Computed values

ZnPt6Rh in P4/mmm by r2SCAN → rhodium electric field gradient (Vzz) 4.37 ×10²¹ V/m², asymmetry parameter η of the Rh EFG tensor 0.00, zinc electric field gradient (Vzz) -0.51 ×10²¹ V/m², asymmetry parameter η of the Zn EFG tensor 0.00, Zn NQCC (absolute value) 1.49 MHz, highest ν_NQR(Zn) 0.448 MHz
Ga2NiGeO6 in C2/c by r2SCAN+U → me* along [10−1] 0.28 m_e, electron effective mass at 27° from the normal to the ab plane 0.30 m_e, me* along b 0.32 m_e
Ga2Au5YCa in P4/mmm by r2SCAN → optical absorption per unit volume of a small spherical particle in water between 400 and 700 nm 18 μm²/μm³, optical absorption per unit volume of a small spherical particle in water between 700 and 1350 nm 5.0 μm²/μm³
Na3As-type trisodium antimonide, Sb-121 Mossbauer data by r2SCAN+rVV10 → Sb Mössbauer shift δ (w.r.t. InSb) 1.24 mm/s, antimony nuclear quadrupole coupling e²Qq -1.27 mm/s, antimony electric field gradient (Vzz) 2.89 ×10²¹ V/m², asymmetry parameter η of the Sb EFG tensor 0.00